First-principles data

crystal & space group & system & functional & adsorption energy of NH calculated with the RPBE functional [eV] & adsorption energy of NH$_{2}$ calculated with the RPBE functional [eV] & E$_{ads}$(NH) − E$_{ads}$(NH$_{2}$) (RPBE) [eV] \\
\hline
Ho$_{2}$Ni$_{2}$Al & Immm & (001) facet & RPBE & -0.69 & -1.30 & 0.60 \\
Mo$_{2}$Al & P$\bar{3}$m1 & (01$\bar{1}$1) facet & RPBE & -0.52 & -0.62 & 0.10 \\